crystal	space group	case	theory	remark	result	measured
orthorhombic Ni1 Pt1 Si2	Pmn2_1, orthorhombic	(010)-oriented surface, 16.2 Å film	PBE	-	mean distance to the nearest neighbour 2.353 Å; distance between the film's outermost nuclei 15.15 Å; shortest distance between two atoms 2.304 Å	-
rock-salt LuS	Fm-3m	-	PBE+D3(BJ)	-	bulk modulus 113 GPa	-
tetragonal C1 N1 Zr2	P4/nmm, tetragonal	neutral C self-interstitial (C(i)), 32-atom cell, from the pure elements	PET-MAD-S 1.6 (machine-learned potential)	-	defect formation energy 3.99 eV	-
In3PAs2	Imm2	(100) surface, 8.5 Å film	SCAN	-	ionization energy 5.20 eV	-
monoclinic Ge4 S1 Se1 Te2	Pm, monoclinic	isolated sheet, 1 layer	HSE06@PBE	doubtful	electron affinity 3.57 eV	-
orthorhombic Hg2 Se1 Te2 Zn1	Imm2, orthorhombic	-	Stillinger-Weber (force field)	-	volume 29.8 Å³/atom	-
hexagonal Cr1 Mo3 N4	P-6m2, hexagonal	-	PBE	doubtful; without LO-TO splitting	top optical phonon 604 cm-1	-
orthorhombic Ge1 Mn2 Ru1	Ama2, orthorhombic	(100)-oriented surface, 6.1 Å film	PBE	-	work function 4.59 eV	-
CdI2-type zirconium ditelluride	-	-	PBE+D3(BJ)	-	density of states within about 0.4 eV of the Fermi level 0.341 states/eV per atom	-
rhombohedral In1 O4 Sc1 Zn1	R3m, rhombohedral	neutral vacant Zn site (VZn), 28-atom cell	r²SCAN	doubtful	net spin moment of the cell 2 μB	-
MoTe2	P21/m	sheet, 2 layers	rev-vdW-DF2	-	density of states within about 0.2 eV of the Fermi level 0.305 states/eV per atom	-
hexagonal Pb1 Te2 Zn1	P6_3mc, hexagonal	isolated sheet, 2 layers	LDA	doubtful	ionization energy 5.04 eV	-
rhombohedral chromium(III) fluoride	R-3c, rhombohedral	Co substituting for Cr (CoCr), 1 in 8	PBEsol	-	net spin moment of the cell 21 μB; largest spin moment on one atom 2.365 μB	-
cubic Al2 Co1 Ir1	Fm-3m, cubic	-	PET-OMat-S (machine-learned potential)	-	energy of formation -0.79 eV/atom	-
cubic Ba2 Ca1 O6 Os1	Fm-3m, cubic	Rb substituting for Ba (RbBa), 1 in 8	PBEsol	not the ground state	lattice constant a 8.322 Å; mean distance from the doped site to its 12 nearest neighbours 3.019 Å; change in volume per atom 0.006 %	-
Mg4Se3S	Pm-3m	Cl substituting for S, 1 in 4	LDA	doubtful	net spin moment of the cell 0.010 μB; largest spin moment on one atom 0.001 μB	-
hexagonal ordered W0.5Mo0.5S2	P-6m2, hexagonal	neutral vacant W site (VW), 24-atom cell, from the pure elements	r2SCAN+rVV10	doubtful: it includes the strain energy of another functional's geometry	defect formation energy 6.53 eV	-
rhombohedral ordered MgS0.6Se0.4	R3m, rhombohedral	(11-20)-oriented surface, 4.1 Å film	PBE	-	computed band gap 2.92 eV	-
AlF3	Cmcm	neutral F vacancy (site 2 of 4), 24-atom cell	PBE	-	mean outward shift of the defect site's first shell of neighbours -0.029 Å; largest shift of a host atom 0.106 Å	-
trigonal ordered In0.5Al0.5Sb	P3m1, trigonal	(11-20)-oriented surface, 8.9 Å film	optB88-vdW	-	surface energy 0.47 J/m2	-
triclinic Cu2 Li1 Na1 O4	P-1, triclinic	-	PBE	-	volume 11.1 Å³/atom	-
MoIr	P-6m2	neutral Ir-on-Mo antisite, 36-atom cell, Mo-rich	MACE-MPA-0 (machine-learned potential)	-	defect formation energy 0.22 eV	-
Nb5CN4	I4/m	(001) surface, 4.4 Å film	r²SCAN	-	work function 3.02 eV	-
SiO2	Cc	(010) surface, 12.8 Å film	PBEsol+D3(BJ)	-	ionization energy 5.96 eV	SiO2 (amorphous): ionisation energy 9.4 eV